First-principles data

amorphous Si$_{3}$N$_{4}$ with 4.3×10¹⁴ cm⁻² NH$_{2}$ and 4.3×10¹⁴ cm⁻² NH, bis(2,4-dimethylpentadienyl)ruthenium adsorbed, 1.16 nm² cell; transition-state theory on HSE06-D3(BJ)//r2SCAN+rVV10 (remark: not checked against measurements; one patch of a glass that a learned potential made; the slab has a lower form); molecular desorption activation energy from the local Arrhenius slope at 250 °C: 0.90 eV; log10 of the first-order rate constant for molecular desorption in s⁻¹ at 150 °C: 7.0; log10 of the first-order rate constant for molecular desorption in s⁻¹ at 250 °C: 9.1; log10 of the first-order rate constant for molecular desorption in s⁻¹ at 350 °C: 10.4; log10 of the first-order rate constant for molecular desorption in s⁻¹ at 450 °C: 11.4